First-principles data

crystal & symmetry & method & maximum magnetic moment on an individual atom [μB] & saturation magnetization [T] & abs(P(EF)) [%] \\
\hline
tetragonal Co2Be & I4/mcm, No. 140 & r2SCAN meta-GGA & 1.75 & 1.31 & 56 \\